{"compound": "CdZn2BeTe4", "space_group": "P-42m", "method": "r²SCAN+rVV10", "calculated band gap [eV]": 1.9}
{"compound": "pyrochlore La2Hf2O7", "space_group": "Fd-3m", "system": "(110) surface", "method": "r²SCAN", "ionization potential [eV]": 5.5}
{"compound": "Fe3AlTe2", "space_group": "P63/mmc", "method": "r²SCAN", "formation energy [eV/atom]": -0.1}
{"compound": "Hf2Pt2Cu2InAl", "space_group": "P-4m2", "method": "TASK", "calculated band gap [eV]": 0.0}